Simulation summary

formula; symmetry; system; functional; true shear stress τ at γ = 1.4% [GPa]; true shear stress τ at γ = 3.5% [GPa]; true shear stress τ at γ = 7% [GPa]; true shear stress τ at γ = 10.5% [GPa]; true shear stress τ at γ = 12.2% [GPa]; true shear stress τ at γ = 14% [GPa]
AlN; P63mc; ordered alloy with Sc on 1 of 2 Al sites, wurtzite structure, neutral AlScN2 cell of symmetry P3m1, Sc fills whole (0001) planes, in shear on (10-10) along [-12-10], other stresses relaxed; GGA-PBEsol; 1.00; 2.46; 4.58; 6.13; 6.59; 6.73